Formula  Space group  Method  Remark  Energy of mixing from BaSe2 and BaS2 in the C2/c structure [meV/atom]
Ba2Se3S  Pc, #7  PBE0  doubtful: it includes the strain energy of another functional's geometry  11.89